DFT results

Calculations on a loss peak (mostly the antisymmetric deformation of CH3 bonded to Si) in the infrared difference spectrum (after less before, reacting groups only, field normal to the surface, 20 cm-1 line width) of the step O-SiMe3* + GaMe3 → O-GaMe2* + SiMe4 (earlier: SiMe3(NMe2) binds at O-H and loses NMe2 as HNMe2) on (101)-oriented alpha-cristobalite SiO$_{2}$ with 4.9 Q3 Si-OH surface sites per nm² (1.6 nm² surface cell) with r2SCAN+rVV10 (remark: such values missed their lab check in r2SCAN+rVV10; the product may have lower forms) yield an ω$_{harm}$ of 1466 cm⁻¹.